First-principles data

When Pb2SnSe2Te in I4mm (-1.5% uniaxial strain along [100]) is calculated with GGA-PBEsol, the lattice constant c is 18.54 Å, the density is 7.710 g/cm³, the mean distance to the nearest neighbour is 2.998 Å, the shortest distance from Se to its first shell of neighbours is 2.951 Å, the longest distance from Se to its first shell of neighbours is 3.183 Å and the mean transverse strain is 0.496 %.
When tetragonal SnGeSi14 in P-42m, #111 (-4.5% [100] uniaxial strain) is calculated with GGA-PBEsol, the lattice constant c is 11.18 Å, the density is 2.947 g/cm³, the mean distance to the nearest neighbour is 2.363 Å, the shortest distance from Ge to its first shell of neighbours is 2.373 Å, the longest distance from Ge to its first shell of neighbours is 2.373 Å and the mean transverse strain is 1.425 %.